Task: estimate the LDA result for Ru at the Zn position (Ru_Zn) in zinc-blende ZnTe (1 in every 16 substituted).
Answer: net spin magnetic moment per cell 2 μ_B and largest single-site spin moment (m_max) 1.141 μ_B

Task: estimate the HSE result for the (001) surface plane of Nb2Pt3 (Immm, No. 71) (21.2-Å-thick slab).
Answer: calculated band gap E_g 0.00 eV

Task: estimate the HSE result for a sheet of Sn2ZrF8 (C2/m) (2 layers).
Answer: electron affinity χ 1.79 eV

Q: What does optB86b-vdW give for the (001) surface plane of MgRuO4 (P2/c, No. 13) (12.6-Å-thick slab)?
A: The electron work function is 5.87 eV.

Task: estimate the HSE result for a neutral vacant O site (Va_O) (site 3 of 3) in BaCrSeO6 (C2, No. 5) (27-atom supercell, referenced to the pure elements) (remark: doubtful: it includes the strain energy of another functional's geometry).
Answer: formation enthalpy 2.25 eV

Task: estimate the GGA-PBEsol result for the (11-20) surface of Na2Nb2Se3S (P3m1) (5.2 Å film).
Answer: E_surf 1.04 J m⁻²

Q: What does SevenNet-l3i5 (machine-learned potential) give for Sc4Cu4PO7 (P-6m2) (middle pair)?
A: The pair binding energy (negative = bound) is 2.386 eV.

Task: estimate the r²SCAN result for Cd at the Ga position (Cd_Ga) in Au9Ga2Bi (P6/mmm, No. 191) (1 in every 6 substituted).
Answer: a-axis length 8.895 Å, unit cell dimension c 3.277 Å, mean distance between the dopant and its 9 nearest neighbours 2.800 Å and atomic volume change ΔΩ/Ω_0 0.580 %